Computed values

## the gas-phase dissociative electron attachment e⁻ + RhOF2 → RhOF + F⁻
r2SCAN-D4//ωB97X-D3(BJ) results
remark: not checked against measurements
thermodynamic threshold energy at 0 K: 0.59 eV

## capture of a free electron by vapor-phase GeH(NH2) with dissociation to GeH⁻ + NH2
B2GP-PLYP-D3(BJ)//ωB97X-D3(BJ) results
remark: not checked against measurements
thermodynamic threshold energy at 0 K: 2.68 eV

## gas-phase ion-pair formation e⁻ + BH(OMe) → B(OMe)⁺ + H⁻ + e⁻
r2SCAN-D4//ωB97X-D3(BJ) results
remark: not checked against measurements
thermodynamic threshold energy at 0 K: 10.63 eV

## the gas-phase ion-pair formation e⁻ + BF2Cl → BFCl⁺ + F⁻ + e⁻
ωB97M-V//ωB97X-D3(BJ) results
remark: not checked against measurements
thermodynamic threshold energy at 0 K: 11.67 eV

## O⁻ + SiBr2⁺ ion-pair channel of gas-phase SiOBr2 under electron impact
r2SCAN-D4//ωB97X-D3(BJ) results
remark: not checked against measurements
thermodynamic threshold energy at 0 K: 13.11 eV

## gas-phase reaction e + CoHF2 → CoF2 + H⁺ + 2e
ωB97M-V//ωB97X-D3(BJ) results
remark: not checked against measurements
thermodynamic threshold energy at 0 K: 14.64 eV

## the gas-phase ion-pair formation e⁻ + SI2 → SI⁺ + I⁻ + e⁻
ωB97M-V//ωB97X-D3(BJ) results
remark: not checked against measurements
thermodynamic threshold energy at 0 K: 7.66 eV

## gas-phase dissociative ionization e⁻ + In(NMe2)2 → In(NMe2) + NMe2⁺ + 2 e⁻
B2GP-PLYP-D3(BJ)//ωB97X-D3(BJ) results
remark: not checked against measurements; a ground state's spin is unsure; the ion is taken intact, though it has a lower isomer
thermodynamic threshold energy at 0 K: 9.39 eV

## gas-phase reaction e + HfFCl3 → HfFCl2 + Cl⁺ + 2e
PBE0-D3(BJ)//ωB97X-D3(BJ) results
remark: not checked against measurements
thermodynamic threshold energy at 0 K: 18.17 eV

## electron-attachment-induced cleavage of vapor-phase CH2(SiH3)2 into neutral SiH3CH2SiH2 and the atomic hydrogen anion, parent molecule: 1,3-disilapropane
r2SCAN-D4//ωB97X-D3(BJ) results
remark: not checked against measurements
thermodynamic threshold energy at 0 K: 3.02 eV

## electron-attachment-induced cleavage of vapor-phase MoO2Br2 into neutral MoOBr2 and the atomic oxygen anion
ωB97M-V//ωB97X-D3(BJ) results
remark: not checked against measurements; unsure, as CCSD(T) disagrees
thermodynamic threshold energy at 0 K: 4.24 eV

## gas-phase dissociative ionization e⁻ + TaCl2(OEt) → TaCl2⁺ + OEt + 2 e⁻
ωB97M-V//ωB97X-D3(BJ) results
remark: not checked against measurements; spin-contaminated; a structure keeps a stray imaginary mode
thermodynamic threshold energy at 0 K: 12.87 eV